When a (011)-oriented monoclinic LiNd2RuO6 surface (space group #14) is calculated with DFT-r2SCAN (remark: 4f levels left out), the E_vac − E_VBM is 4.36 eV.

When a (21-2)-oriented monoclinic LaP7 surface (space group #14) is calculated with r2SCAN+rVV10, the E_vac − E_VBM is 4.86 eV.

We ran r2SCAN, from the Fermi surface on orthorhombic ThFeAl4 (space group #63) and found that its average plasma frequency is 3.08 eV.

We ran optB86b-vdW on NaCl-type tin(II) telluride and found that its D_calc is 6.37 g/cm3 and its density of states at the Fermi energy is 0.003 per eV per atom. When SnTe (Fm-3m) is measured, the density is 6.45 g/cm³ (cubic).

When a (221)-oriented cubic Li2CuSb surface (space group #216) is calculated with r2SCAN+rVV10 (remark: may be polar), the surface formation energy is 0.73 J/m².

We ran DFT-r2SCAN on cubic LiMgPdSb (space group #216) and found that its shear modulus is 24 GPa and its Young's modulus is 64 GPa.

We ran r2SCAN+rVV10 on orthorhombic Ca2Pd5Bi3 (space group #36) and found that its calculated VBM–CBM gap is 0.00 eV.

We ran r2SCAN+U+rVV10 on alpha-tungsten(VI) oxide (space group #129) and found that its bulk elastic modulus is 180 GPa. In the lab, WO3 (P21/c) shows a bulk modulus of 27 GPa.

When cubic Cd3ZnS4 (space group #215) is calculated with G0W0 with the Wannier-Mott model (from r2SCAN) (remark: with the binding by the Wannier-Mott model), the calculated G0W0+BSE optical gap is 2.55 eV and the lowest zero-momentum exciton energy EX (G0W0/BSE) is 2.55 eV.

When cubic molybdenum hexafluoride is calculated with HSE06+D3, the calculated Eg (direct) is 6.36 eV, the calculated band-gap energy (incl. SOC) is 6.22 eV, the D_calc is 2.71 g/cm3 and the formation energy with respect to competing phases is 24 meV/atom. When MoF6 (Im-3m) is measured, the density is 2.88 g/cm³ (body-centred cubic, 278 K).

We ran r2SCAN+rVV10 on rhombohedral Bi2Sn3Te6 (space group #166) and found that its shear modulus is 23 GPa and its Young's modulus is 58 GPa.

We ran DFT-HSE06 on monoclinic Ga3SiCN3 (space group #6) and found that its HSE06 minimum same-k energy spacing from the lowest conduction band to the next near the conduction band minimum (up to 5 eV) is 1.60 eV.